Calculated properties

Calculations on Cd diffusion by exchange with a vacancy in zirconium carbide (ZrC) (Fm-3m, cubic) (on C's site, paired with a vacancy of C) with DFT-r2SCAN (remark: this method missed its lab check) yield an activation energy of diffusion at a fixed vacancy concentration of 3.27 eV.
Calculations on Bi diffusion by exchange with a vacancy in Ti<sub>2</sub>AlN (P6<sub>3</sub>/mmc, hexagonal) (on Al's site, paired with a vacancy of Al) with RPBE on r2SCAN geometries (remark: the same calculation in r2SCAN missed its lab check) yield an activation energy of diffusion at a fixed vacancy concentration of 0.27 eV.
Calculations on Hf diffusion by exchange with a vacancy in rhodium silicide (RhSi) (Pnma, orthorhombic) (on Rh's site, paired with a vacancy of Rh, axes b < a < c) with RPBE on r2SCAN geometries (remark: the same calculation in r2SCAN missed its lab check; may not be converged with the cell's size; an upper bound) yield an activation energy of diffusion at a fixed vacancy concentration of 2.25 eV.
Calculations on Ga diffusion by exchange with a vacancy in niobium carbide (NbC) (Fm-3m, cubic) (on C's site, paired with a vacancy of C) with optB86b-vdW on r2SCAN geometries (remark: the same calculation in r2SCAN missed its lab check) yield an activation energy of diffusion at a fixed vacancy concentration of 2.86 eV.
Calculations on Cu diffusion by exchange with a vacancy in titanium monosilicide (TiSi) (Pnma, orthorhombic) (on Ti's site, paired with a vacancy of Ti, axes b < c < a) with RPBE on r2SCAN geometries (remark: the same calculation in r2SCAN missed its lab check) yield an activation energy of diffusion at a fixed vacancy concentration of 2.69 eV.
Calculations on Hf diffusion by exchange with a vacancy in molybdenum monocarbide (MoC) (P-6m2, hexagonal) (on Mo's site, paired with a vacancy of Mo) with RPBE on r2SCAN geometries (remark: the same calculation in r2SCAN missed its lab check) yield an activation energy of diffusion at a fixed vacancy concentration of 2.51 eV.
Calculations on Be migration by the vacancy mechanism in Ru2Al3 (I4/mmm) (on Ru's site, paired with a vacancy of Ru) with PBEsol on r2SCAN geometries (remark: the same calculation in r2SCAN missed its lab check) yield an activation energy of diffusion at a fixed vacancy concentration of 2.74 eV.
Calculations on Ag diffusion by exchange with a vacancy in Nb<sub>4</sub>N<sub>3</sub> (I4/mmm, tetragonal) (on Nb's site, paired with a vacancy of Nb) with DFT-r2SCAN (remark: this method missed its lab check) yield an activation energy of diffusion at a fixed vacancy concentration of 3.33 eV.
With optB86b-vdW on r2SCAN geometries, we obtain for K diffusion by exchange with a vacancy in platinum dialuminide (PtAl<sub>2</sub>) (Fm-3m, cubic) (on Al's site, paired with a vacancy of Al) (remark: the same calculation in r2SCAN missed its lab check) an activation energy of diffusion at a fixed vacancy concentration of 0.22 eV.
Calculations on Sc diffusion by exchange with a vacancy in nickel monoaluminide (NiAl) (Pm-3m, cubic) (on Ni's site, paired with a vacancy of Ni) with optB86b-vdW on r2SCAN geometries (remark: the same calculation in r2SCAN missed its lab check; an upper bound) yield an activation energy of diffusion at a fixed vacancy concentration of 2.34 eV.
Calculations on Pd diffusion by exchange with a vacancy in hafnium carbide (HfC) (Fm-3m, cubic) (on C's site, paired with a vacancy of C) with RPBE on r2SCAN geometries (remark: the same calculation in r2SCAN missed its lab check) yield an activation energy of diffusion at a fixed vacancy concentration of 3.22 eV.
With PBEsol on r2SCAN geometries, we obtain for Rh diffusion by exchange with a vacancy in molybdenum disilicide (MoSi<sub>2</sub>) (I4/mmm, tetragonal) (starting from Rh on Si's site and a vacancy of Si, whose lowest pair has Rh moved to Mo's site) (remark: the same calculation in r2SCAN missed its lab check; may not be converged with the cell's size; an upper bound) an activation energy of diffusion at a fixed vacancy concentration of 0.39 eV.
Calculations on Rh diffusion by exchange with a vacancy in pentatitanium trisilicide (Ti<sub>5</sub>Si<sub>3</sub>) (P6<sub>3</sub>/mcm, hexagonal) (on Ti's site, paired with a vacancy of Ti) with optB86b-vdW on r2SCAN geometries (remark: the same calculation in r2SCAN missed its lab check) yield an activation energy of diffusion at a fixed vacancy concentration of 2.44 eV.
Calculations on Mn diffusion by exchange with a vacancy in iridium monosilicide (IrSi) (Pnma, orthorhombic) (on Ir's site, paired with a vacancy of Ir, axes b < a < c) with DFT-r2SCAN (remark: this method missed its lab check) yield an activation energy of diffusion at a fixed vacancy concentration of 2.50 eV.
With optB86b-vdW on r2SCAN geometries, we obtain for Bi diffusion by exchange with a vacancy in niobium nitride (NbN) (P-6m2, hexagonal) (on N's site, paired with a vacancy of N) (remark: the same calculation in r2SCAN missed its lab check; an upper bound) an activation energy of diffusion at a fixed vacancy concentration of 3.29 eV.
With optB86b-vdW on r2SCAN geometries, we obtain for Li diffusion by exchange with a vacancy in rhodium aluminide (RhAl) (Pm-3m, cubic) (on Al's site, paired with a vacancy of Al) (remark: the same calculation in r2SCAN missed its lab check; may not be converged with the cell's size) an activation energy of diffusion at a fixed vacancy concentration of 2.26 eV.
Calculations on Hf diffusion by exchange with a vacancy in tantalum carbide (TaC) (Fm-3m, cubic) (on Ta's site, paired with a vacancy of Ta) with optB86b-vdW on r2SCAN geometries (remark: the same calculation in r2SCAN missed its lab check) yield an activation energy of diffusion at a fixed vacancy concentration of 5.58 eV.
With optB86b-vdW on r2SCAN geometries, we obtain for Sn migration by the vacancy mechanism in Pd2Si (P-62m) (on Pd's site, paired with a vacancy of Pd) (remark: the same calculation in r2SCAN missed its lab check; an upper bound) an activation energy of diffusion at a fixed vacancy concentration of 0.99 eV.
With optB86b-vdW on r2SCAN geometries, we obtain for K diffusion by exchange with a vacancy in trimolybdenum silicide (Mo<sub>3</sub>Si) (Pm-3n, cubic) (on Mo's site, paired with a vacancy of Mo) (remark: the same calculation in r2SCAN missed its lab check) an activation energy of diffusion at a fixed vacancy concentration of 1.93 eV.
Calculations on Rh diffusion by exchange with a vacancy in IrAl (Pm-3m, cubic) (on Ir's site, paired with a vacancy of Ir) with RPBE on r2SCAN geometries (remark: the same calculation in r2SCAN missed its lab check; an upper bound) yield an activation energy of diffusion at a fixed vacancy concentration of 4.44 eV.
Calculations on Fe migration by the vacancy mechanism in HfN (Fm-3m) (on Hf's site, paired with a vacancy of Hf) with RPBE on r2SCAN geometries (remark: the same calculation in r2SCAN missed its lab check) yield an activation energy of diffusion at a fixed vacancy concentration of 2.82 eV.
With PBEsol on r2SCAN geometries, we obtain for Cu diffusion by exchange with a vacancy in Mo<sub>3</sub>Al (Pm-3n, cubic) (on Mo's site, paired with a vacancy of Mo) (remark: the same calculation in r2SCAN missed its lab check; an upper bound) an activation energy of diffusion at a fixed vacancy concentration of 2.41 eV.
With DFT-r2SCAN, we obtain for Na diffusion by exchange with a vacancy in hafnium diboride (HfB<sub>2</sub>) (P6/mmm, hexagonal) (on Hf's site, paired with a vacancy of Hf) (remark: this method missed its lab check; may not be converged with the cell's size) an activation energy of diffusion at a fixed vacancy concentration of 6.04 eV.
With RPBE on r2SCAN geometries, we obtain for Ca diffusion by exchange with a vacancy in tantalum nitride (TaN) (P-6m2, hexagonal) (on Ta's site, paired with a vacancy of Ta) (remark: the same calculation in r2SCAN missed its lab check; a structure wasn't relaxed in its final electronic state) an activation energy of diffusion at a fixed vacancy concentration of 2.80 eV.
Calculations on Zr migration by the vacancy mechanism in OsAl (Pm-3m) (starting from Zr on Os's site and a vacancy of Os, whose lowest pair has Zr moved to Al's site) with DFT-r2SCAN (remark: this method missed its lab check; an upper bound) yield an activation energy of diffusion at a fixed vacancy concentration of 2.76 eV.
Calculations on Au diffusion by exchange with a vacancy in molybdenum phosphide (MoP) (P-6m2, hexagonal) (on P's site, paired with a vacancy of P) with optB86b-vdW on r2SCAN geometries (remark: the same calculation in r2SCAN missed its lab check) yield an activation energy of diffusion at a fixed vacancy concentration of 1.67 eV.
Calculations on Cr migration by the vacancy mechanism in AuAl2 (Fm-3m) (on Al's site, paired with a vacancy of Al) with PBEsol on r2SCAN geometries (remark: the same calculation in r2SCAN missed its lab check) yield an activation energy of diffusion at a fixed vacancy concentration of 0.95 eV.
With optB86b-vdW on r2SCAN geometries, we obtain for Pt migration by the vacancy mechanism in V2N (P-31m) (on V's site, paired with a vacancy of V) (remark: the same calculation in r2SCAN missed its lab check) an activation energy of diffusion at a fixed vacancy concentration of 2.10 eV.
With optB86b-vdW on r2SCAN geometries, we obtain for Os diffusion by exchange with a vacancy in ruthenium aluminide (RuAl) (Pm-3m, cubic) (on Ru's site, paired with a vacancy of Ru) (remark: the same calculation in r2SCAN missed its lab check) an activation energy of diffusion at a fixed vacancy concentration of 2.47 eV.
With RPBE on r2SCAN geometries, we obtain for Ge diffusion by exchange with a vacancy in zirconium disilicide (ZrSi<sub>2</sub>) (Cmcm, orthorhombic) (on Si's site, paired with a vacancy of Si, axes c < a < b) (remark: the same calculation in r2SCAN missed its lab check) an activation energy of diffusion at a fixed vacancy concentration of 1.06 eV.
With PBEsol on r2SCAN geometries, we obtain for Ca diffusion by exchange with a vacancy in vanadium nitride (VN) (P-6m2, hexagonal) (on V's site, paired with a vacancy of V) (remark: the same calculation in r2SCAN missed its lab check; a structure wasn't relaxed in its final electronic state) an activation energy of diffusion at a fixed vacancy concentration of 1.88 eV.